Calculated properties

Task: estimate the r2SCAN with HSE06 band edges result for the Va_Al defect in monoclinic AlIn3N4 (Cm) (in equilibrium with the phases into which the crystal would decompose) (remark: further charges may be stable).
Answer: formation energy at the VBM for charge state +3 2.19 eV, formation energy at the VBM for charge state +2 2.89 eV, formation energy at the VBM for charge state +1 3.25 eV, formation energy at the VBM for charge state -1 5.94 eV and formation energy at the VBM for charge state -2 8.15 eV

Task: estimate the r2SCAN with HSE06 band edges result for Zr on Sc's site in CaSc2O4 (Fd-3m) (in the growth that favours it most) (remark: further charges may be stable).
Answer: formation energy at the VBM for charge state +1 -4.23 eV

Task: estimate the r2SCAN+rVV10 with HSE06 band edges result for the Te_As defect in orthorhombic silicon diarsenide (Pbam) (site 4h at 0.1 0.61 0.5, in the growth that favours it most) (remark: further charges may be stable).
Answer: formation energy at the VBM for charge state +1 -0.07 eV, formation energy at the VBM for charge state 0 0.95 eV and formation energy at the VBM for charge state -1 2.71 eV

Q: What does r2SCAN with HSE06 band edges give for the Ga_Ge defect in monoclinic GeS2O6 (P21/c) (in the growth that favours it most) (remark: further charges may be stable)?
A: The formation energy at the VBM for charge state +2 is 0.39 eV, the formation energy at the VBM for charge state +1 is 0.93 eV, the formation energy at the VBM for charge state 0 is 1.40 eV and the formation energy at the VBM for charge state -1 is 3.56 eV.